{"compound": "Σ59 (553)[1-10] symmetric tilt grain boundary in fcc Cu", "system": "elongated normal to the grain boundary at 0 K with transverse dimensions constrained, 50-site bicrystal of least width 2.5 Å, boundaries separated by 12 Å, 450 eV plane-wave cutoff, strain based on the clean bicrystal's length, positive values tensile", "method": "GGA-PBEsol", "remark": "not fully relaxed", "normal stress at 18.75% strain [GPa]": 12.6, "normal stress at 19.5% strain [GPa]": 12.5, "normal stress at 24% strain [GPa]": 12.5}